tetragonal Cs5AgBr4 [I4/mmm] | r2SCAN+rVV10 | electron density-of-states effective mass 1.3 m_0 | effective density of states in the conduction band at room temperature 3.8e+19 cm^-3 | energy separation to the next conduction band 0.77 eV | effective mass of holes 0.73 m_0 | valence band DOS mass 1.9 m_0 | Nv at room temperature 6.8e+19 cm^-3
monoclinic RbAgSnBr4 [P2_1/m] | r2SCAN+rVV10 | EFG Vzz (Rb) -3.86 ×10²¹ V/m² | asymmetry parameter of the electric field gradient at Rb 0.12 | Rb quadrupolar coupling magnitude 12.5 MHz | highest-frequency Rb NQR line 6.25 MHz | EFG Vzz (Ag) -5.57 ×10²¹ V/m² | asymmetry parameter of the electric field gradient at Ag 0.48
NiTeO3 [Pnma] | r2SCAN+U | conduction-band effective mass 2.60 m_0
La4YTe5 [I4/m] | r2SCAN+rVV10 | EFG Vzz (La) 1.23 ×10²¹ V/m² | asymmetry parameter of the electric field gradient at La 0.85 | La quadrupolar coupling magnitude 6.14 MHz | highest-frequency La NQR line 1.21 MHz | EFG Vzz (Y) 3.33 ×10²¹ V/m² | asymmetry parameter of the electric field gradient at Y 0.00
monoclinic FeMoF5 [C2/c] | r2SCAN+U | EFG Vzz (Fe) 13.1 ×10²¹ V/m² | asymmetry parameter of the electric field gradient at Fe 0.22 | EFG Vzz (Mo) 4.02 ×10²¹ V/m² | asymmetry parameter of the electric field gradient at Mo 0.50 | Mo quadrupolar coupling magnitude 2.14 MHz | highest-frequency Mo NQR line 0.615 MHz
triclinic Li2Cr2Si4O11 [P-1] | r2SCAN+U | volume 11.2 A^3/atom
tetragonal Ba2Pt4Ge3Sb [P-4m2] | DFT-r2SCAN | closest Pt–Ge contact distance 2.59 Å | closest Pt–Sb contact distance 2.66 Å | closest Ba–Pt contact distance 3.41 Å
MoAl5 [P6322] | DFT-r2SCAN | Bader partial charge averaged over Mo sites -1.98 e | Bader partial charge averaged over Al sites 0.40 e
orthorhombic Pt2PdSi [Cmcm] | DFT-r2SCAN | unscreened plasma energy of the conduction electrons 5.30 eV | lowest bare plasma energy over all polarisations 4.93 eV | lowest-energy plasmon 18.64 eV | −ε′/ε″ (633 nm) 0.20 | solar absorptance at zero transmittance 39 % | T_lum (film thickness 10 nm) 27 %
BiVO(PO4) [P-1] | DFT-HSE06 | calculated band gap Eg 2.16 eV
CsBiSnBr6 [P312] | r2SCAN+rVV10 | electron density-of-states effective mass 0.82 m_0 | effective density of states in the conduction band at room temperature 1.9e+19 cm^-3 | energy separation to the next conduction band 0.36 eV | effective mass of holes 6.9 m_0 | valence band DOS mass 7.3 m_0 | Nv at room temperature 4.9e+20 cm^-3
monoclinic C4H6NiS6 [P2_1/c] | r2SCAN+rVV10 | Bader partial charge averaged over Ni sites 0.56 e | Bader partial charge averaged over C sites -0.30 e | Bader partial charge averaged over H sites 0.07 e | Bader partial charge averaged over S sites 0.04 e
trigonal KLiSnCl6 [P-31c] | r2SCAN+rVV10 shifted to the HSE06 gap | energy at which direct absorption first reaches 1 per micrometre 4.60 eV | calculated absorption onset energy minus bandgap 0.09 eV | energy at which direct absorption first reaches 10 per micrometre 4.74 eV | 589 nm absorption coefficient due to k-conserving transitions 0.00 per μm | limiting efficiency of a 0.5-micrometre-thick solar cell based on the direct absorption spectrum 0.0 %
cubic Th3Sb4 [I-43d] | r2SCAN+rVV10 | band center ε_5p − E_VBM of occupied Sb states -2.29 eV
orthorhombic RbLiCuF6 [Imma] | r2SCAN shifted to the HSE06 gap | refractive index na at 589 nm 0.59 | refractive index for 589 nm light polarised parallel to the b-axis 0.69 | RI at 589 nm (along c) 1.25
rhombohedral Zn3FeCr8Se16 [R3m] | DFT-r2SCAN | crystal density 5.49 g/cm³
tetragonal Cu4P [I-42m] | DFT-r2SCAN | ρ × λ (worst axis) 32.6 ×10⁻¹⁶ Ω m²
triclinic NaHS4 [P-1] | r2SCAN+rVV10 | conduction-band effective mass at 20° from [1−10] 1.9 m_0 | conduction-band effective mass at 18° from [110] 5.1 m_0 | me* (2° from c*) 43 m_0
orthorhombic LaSnSb [Cmcm], 121Sb Mössbauer spectrum | r2SCAN+rVV10 | Sb isomer shift δ (vs. InSb) -0.86 mm/s | electric quadrupole interaction parameter eQV_zz for antimony -15.96 mm/s | EFG Vzz (Sb) 36.4 ×10²¹ V/m² | asymmetry parameter of the electric field gradient at Sb 0.85
rhombohedral Na4ZnAs2 [R-3m] | DFT-HSE06 | calculated band gap Eg 1.21 eV
orthorhombic Y2AlSi3 [Fmmm] | DFT-r2SCAN | CIELAB lightness L* 84 | a* -1 | CIE 1976 b* coordinate 7 | CIELAB chroma C* 7
tetragonal Au2CuGa [P4/mmm] | DFT-r2SCAN | free-carrier plasma frequency 7.99 eV | Fermi-surface rms average of vF 11.8 ×10⁵ m/s | ρ·λ 9.27 ×10⁻¹⁶ Ω m² | minimum plasma energy ħω_p 7.58 eV | maximum plasma energy ħω_p 8.18 eV | resistivity–mean free path product along the best axis 8.92 ×10⁻¹⁶ Ω m²
orthorhombic Ce3Tl5 [Cmcm] | DFT-r2SCAN | Ce spin moment magnitude (with SOC) 1.05 Bohr magnetons
rhombohedral Y3BiS6 [R-3] | r2SCAN+rVV10 | hole effective mass mh* in the (001) plane 1.3 m_0 | mh* (∥ c) 0.76 m_0